Calculations on the transition state of the gas-phase reaction HfCp2Cl2 + C6H5OH → Hf(OC6H5)CpCl2 + CpH (singlet path; second reactant: a molecular model of a phenolic hydroxyl; surface modeled: an oxidised carbon mask, or a resist) with ωB97X-D3(BJ) yield a magnitude of the imaginary vibrational frequency of 1286 cm⁻¹ and a net Hirshfeld charge on the first reactant moiety of 0.00 e. With ωB97X-D3(BJ), we obtain for the transition state for the protolysis reaction MoF$_6$ + (CH$_3$)$_3$CNH$_2$ → Mo((CH$_3$)$_3$CNH)F$_5$ + HF in the gas phase (singlet pathway) a magnitude of the imaginary vibrational frequency of 257 cm⁻¹ and a net Hirshfeld charge on the first reactant moiety of -0.14 e. With ωB97X-D3(BJ), we obtain for the gas-phase transition state leading from RuCl4 and H2 to the oxidative-addition product RuH2Cl4 (on the singlet potential energy surface) (remark: spin-contaminated) a magnitude of the imaginary vibrational frequency of 117 cm⁻¹, a net Hirshfeld charge on the first reactant moiety of -0.15 e and a magnitude of the net spin population on the first reactant's atoms of 0.00. Calculations on the transition state of the gas-phase ligand exchange PtCl2(CO)2 + SiH2Cl2 → PtHCl(CO)2 + SiHCl3 (singlet path) with ωB97X-D3(BJ) yield a magnitude of the imaginary vibrational frequency of 146 cm⁻¹, a d(Pt–Si) of the additional bond between the reactants of 2.87 Å, a Pt–Si Mayer BO (additional inter-reactant bond) of 0.14 and a net Hirshfeld charge on the first reactant moiety of 0.14 e.